DFT results

Task: estimate the r2SCAN result for the (101) surface of chalcopyrite CuGaS$_{2}$ [I-42d, no. 122] (Cu-terminated, with S and Cu beneath, from the bulk band edges).
Answer: electron affinity 4.0 eV